Calculated properties

a-SiO$_2$ (4.1 OH/nm²), band of the symmetric Si-O stretch of O bonded to C and Si (mixed with the Si-C stretch of CH2 bonded to C and Si; one mode per cell) at the reacting site after the step O-H* + Si(nPr)(OMe)3 → O-Si(nPr)(OMe)2* + MeOH, 1.5 nm² cell; rev-vdW-DF2 (remark: one small patch, and a learned potential made the glass; the product may have lower forms); mean length of the stretching bonds 1.655 Å